First-principles data

We ran DFT-r2SCAN on Pd6InBi2(10-10) (#189) (19.5 Å film) and found that its density of states within about 0.2 eV of the Fermi level is 0.325 states/eV per atom. We ran BEEF-vdW on Pt7Ni4(100) (#2) (13.6 Å film) and found that its density of states within about 0.2 eV of the Fermi level is 1.504 states/eV per atom, its spin polarisation near the Fermi level is -47.45 % and its largest spin moment on one atom is 0.849 μB.